| formula | space group | functional | result |
|---|---|---|---|
| barium plutonium bromide BaPuBr$_6$ | R$\bar{3}$ | r²SCAN+rVV10 | electron DOS effective mass 6.0 m0; effective density of states in the conduction band at room temperature 3.7e+20 per cm³; energy offset of the next same-spin conduction band 0.23 eV; energy separation to the opposite-spin conduction band minimum 1.17 eV; valence-band hole effective mass 4.7 m0; density of states effective mass of holes 4.3 m0 |
| Fe-Pd compound FePd$_3$ | Imm2 | r2SCAN meta-GGA | cell volume per atom 14.5 A^3/atom |
| Hf-Zr-Pd compound Hf$_3$ZrPd$_2$ | P4mm | r2SCAN meta-GGA | elastic tensor component C$_{11}$ 230 GPa; elastic tensor component C$_{12}$ 88.0 GPa; elastic tensor component C$_{13}$ 117 GPa; elastic tensor component C$_{33}$ 160 GPa; elastic tensor component C$_{44}$ 71.0 GPa; elastic tensor component C$_{66}$ 58.2 GPa |
| Mo-Ni-Pd compound MoNi$_2$Pd$_5$ | Pbam | r2SCAN meta-GGA | ε$_2$ at 3 eV excluding the intraband (Drude) term 15; ε$_2$ at 5 eV excluding the intraband (Drude) term 5.5 |